Simulation summary

[DFT-r2SCAN] NASICON-type AgSn2(PO4)3, (01-12) slab, terminated by half a plane of AgO2, with PO2 beneath: Δz of surface O (positive away from the slab center) = 0.00 Å, Δz of surface Ag (positive away from the slab center) = -0.40 Å
[r2SCAN+rVV10] F3 O1 Sb1 (P-1), (100) slab, F-terminated, with F and F beneath: cleavage energy = 12.2 meV/Å^2, direction-averaged surface stress (tensile positive) = 0.0 N/m